DFT results

When CuPdAg4 [C2/m] is calculated with DFT-r2SCAN, the avg. NN distance at the Pd site (12 neighbors) is 2.822 Å.
We ran DFT-PBEsol on Pd₂Pt₂Al [No. 12] and found that its avg. NN distance at the Pd site (12 neighbors) is 2.740 Å.
When Pd₂Ag₃ [No. 12] is calculated with DFT-r2SCAN, the avg. NN distance at the Pd site (12 neighbors) is 2.839 Å.
We ran DFT-r2SCAN on Pd₂Al [No. 12] and found that its avg. NN distance at the Pd site (12 neighbors) is 2.808 Å.